## GaSn3 (Fm-3m), at 1.5 GPa
GGA-PBEsol results
remark: doubtful
mean magnitude of the group velocity on the Fermi surface: 11.17 10⁵ m/s

## orthorhombic AlCuNb2 (Pmmm, No. 47), biaxially strained by +0.5% in the (001) plane
DFT-LDA results
remark: doubtful
mean magnitude of the group velocity on the Fermi surface: 3.454 10⁵ m/s